DFT results

MgPt₈ (211) in I4/mmm
functional: DFT (r2SCAN)
work function: 5.0 eV